First-principles data

| Crystal | Symmetry | System | Theory | Remark | Formation energy [eV/atom] | expt. |
|---|---|---|---|---|---|---|
| RuRh3 intermetallic | Pm-3m, no. 221 | - | DFT (PBE) | - | 0.03 | - |
| ordered Cd0.5Zn0.5Cl2 | C2/m, no. 12 | two-dimensional structure, 1 monolayer | PBE+D3(BJ) | - | -1.15 | - |
| Pt3NiAl6 intermetallic | P3m1, no. 156 | - | DFT (PBEsol) | - | -0.89 | - |
| beta-FeB | Pnma | - | rev-vdW-DF2 | doubtful: it includes the strain energy of another functional's geometry | -0.40 | formation enthalpy = -71.13 kJ/mol (298 K) |